Calculated properties

## the gas-phase oxidative addition RhCl3 + Si2H6 → Rh(SiH3)2Cl3
ωB97X-D3(BJ) results
remark: a species has a lower, rearranged form; an atom bridges the metal and another atom in the product; a species is a high-lying triplet, not what would really form
q$_{Hirshfeld}$(Rh) in the product: 0.35 e

## oxidative addition reaction RhCl(PF3) + SiHCl3 → RhH(SiCl3)Cl(PF3) in the gas phase
ωB97X-D3(BJ) results
q$_{Hirshfeld}$(Rh) in the product: 0.21 e